Computed values

crystal; case; method; remark; result
a-InGaZnO4 (cooling rate 3 K/ps); "O atom (bonded to 1 In, 1 Ga and 2 Zn; 2.92 Å from the defect) at an O vacancy (charge +2; the missing O was bonded to 1 In, 1 Ga and 2 Zn; nearest metals Zn at 2.1 Å, Zn at 2.2 Å, Ga at 2.2 Å, In at 2.3 Å and Ga at 2.9 Å)"; DFT-r2SCAN; "such values missed their lab check; a learned potential made the glass"; "oxygen-17 quadrupolar coupling C_Q 2.95 MHz; electric field gradient asymmetry parameter 0.89"
amorphous ternary oxide containing indium and zinc in a mole ratio of 1 to 3; O atom (bonded to 1 In and 3 Zn at 1.96 to 2.43 Å), undefected host, quenched structure no. 3; r2SCAN with semicore states; "such values missed their lab check; a learned potential made the glass; the sign means little, as η is near 1"; oxygen-17 quadrupolar coupling C_Q -3.49 MHz
amorphous In-Ga-Zn oxide (In:Ga:Zn = 4:1:1); "O atom (bonded to 3 In and 1 Zn; to 3 In without the defect; 2.84 Å from the defect) at an O vacancy holding one H (charge -1; as H on metal; the missing O was bonded to 3 In and 1 Ga; nearest metals In at 1.6 Å, In at 1.7 Å, In at 2.5 Å, In at 3.3 Å and In at 3.4 Å)"; LAK on r2SCAN geometries; "such values missed their lab check; a learned potential made the glass; it may ionize in a larger cell; metals trap two of the electrons, and in HSE06 such forms are almost never as stable as charge +1"; oxygen-17 quadrupolar coupling C_Q -1.78 MHz
In-Ga-Zn oxide (amorphous, 1:2:1 metal atomic ratio); O atom (bonded to 1 In, 1 Ga and 1 Zn at 1.83 to 2.19 Å), undefected host, quenched structure no. 2; DFT-r2SCAN; "such values missed their lab check; a learned potential made the glass"; "oxygen-17 quadrupolar coupling C_Q 3.59 MHz; electric field gradient asymmetry parameter 0.58"
amorphous In-Ga-Zn oxide (In:Ga:Zn = 4:2:3); "O atom (bonded to 1 In and 2 Zn; 3.94 Å from the defect) at interstitial H (charge -1; as a hydroxyl; nearest metals Zn at 2.3 Å, Zn at 2.3 Å, Zn at 2.5 Å, In at 2.7 Å and In at 3.1 Å)"; LAK on r2SCAN geometries; "such values missed their lab check; a learned potential made the glass; it may ionize in a larger cell; metals trap two of the electrons, and in HSE06 such forms are almost never as stable as charge +1"; oxygen-17 quadrupolar coupling C_Q 4.00 MHz
In-Ga-Zn oxide (amorphous, 1:1:2 metal atomic ratio); "O atom (bonded to 1 Ga and 3 Zn; 3.81 Å from the defect) at an O vacancy holding one H (charge +1; as H on metal; the missing O was bonded to 1 In and 2 Zn; nearest metals Zn at 1.8 Å, In at 2.0 Å, Zn at 2.8 Å, Zn at 2.9 Å and Zn at 3.0 Å)"; DFT-r2SCAN; "such values missed their lab check; a learned potential made the glass"; "oxygen-17 quadrupolar coupling C_Q 1.17 MHz; electric field gradient asymmetry parameter 0.82"
In-Ga-Zn oxide (amorphous, 2:1:1 metal atomic ratio); "O atom (bonded to 2 In, 1 Ga and 1 Zn; 3.27 Å from the defect) at an O vacancy holding two H (charge +2; as one H on metal and a hydroxyl; the missing O was bonded to 1 In, 1 Ga and 1 Zn; nearest metals Ga at 1.8 Å, Zn at 2.1 Å, In at 2.1 Å, Ga at 3.0 Å and Zn at 3.6 Å)"; DFT-r2SCAN; "such values missed their lab check; a learned potential made the glass; includes a lasting rearrangement of the glass"; "oxygen-17 quadrupolar coupling C_Q 2.93 MHz; electric field gradient asymmetry parameter 0.73"
amorphous In-Ga-Zn oxide (In:Ga:Zn = 3:2:1); "O atom (bonded to 2 Ga and 1 Zn; 2.69 Å from the defect) at an O vacancy holding one H (charge -1; as H on metal; the missing O was bonded to 2 In, 1 Ga and 1 Zn; nearest metals Ga at 2.1 Å, In at 2.1 Å, Zn at 2.4 Å, In at 2.5 Å and In at 3.6 Å)"; LAK on r2SCAN geometries; "such values missed their lab check; a learned potential made the glass; metals trap two of the electrons, and in HSE06 such forms are almost never as stable as charge +1; includes a lasting rearrangement of the glass"; oxygen-17 quadrupolar coupling C_Q 2.99 MHz